Computed values

bare Ru(0001) surface, reaction Ru(tmm)(CO)3 → Ru(tmm)(CO)2* + CO* (Ru(tmm)(CO)3 = tricarbonyl(trimethylenemethane)ruthenium) at a full inhibitor layer of 1-octanethiol (bound by OctSH → C8H17S* + ½ H2; 5.7 per nm²), cell footprint 1.57 nm², gas pressure set to 10 Pa; transition-state theory on r²SCAN+rVV10 (remark: not checked against measurements; a higher saddle may lie on the way; an unconfirmed saddle; the inhibitors move aside, over an unknown barrier; the product can fall back, so it assumes a further step that takes 1 s; with estimated vibrations); log10 of the site-normalised net rate (s⁻¹) at 150 °C, parallel reactions not considered: -34.1; log10 of the site-normalised net rate (s⁻¹) at 250 °C, parallel reactions not considered: -30.3; log10 of the site-normalised net rate (s⁻¹) at 350 °C, parallel reactions not considered: -27.7
a-HfO2 (F coverage: 6.7 nm⁻²), reaction HfCl4 → HfCl3* + Cl* at a full inhibitor layer of aniline (bound by aniline → aniline*; 3.3 per nm²), less one molecule per cell,, cell footprint 1.19 nm², gas pressure set to 10 Pa; transition-state theory on r²SCAN+rVV10 (remark: not checked against measurements; a lower path may exist; from a constrained structure, not a true saddle; one patch of a glass that a learned potential made; the rate leaves out the wait in a deeper state, so may be far too fast; the slab has a lower form; the top may be a constrained point on the way into the layer; the top of the way in, as none of the reaction's own was located; with estimated vibrations); log₁₀ of the Arrhenius prefactor for the surface reaction starting from the adsorbed state, in s⁻¹, at 250 °C: 13.1; base-10 logarithm of the unimolecular rate constant from the adsorbed state in s⁻¹ at 250 °C: 6.3